Simulation summary

## gaseous Si(iPr)3, name: triisopropylsilicon
G0W0@ωB97X-D3(BJ)//ωB97X-D3(BJ) results
remark: not checked against measurements
BE of occupied level 7 (levels counted from the highest, degeneracies grouped): 13.6 eV
BE of occupied level 8 (levels counted from the highest, degeneracies grouped): 13.9 eV
BE of occupied level 9 (levels counted from the highest, degeneracies grouped): 14.1 eV
BE of occupied level 10 (levels counted from the highest, degeneracies grouped): 14.8 eV
BE of occupied level 11 (levels counted from the highest, degeneracies grouped): 15.4 eV
BE of occupied level 12 (levels counted from the highest, degeneracies grouped): 15.8 eV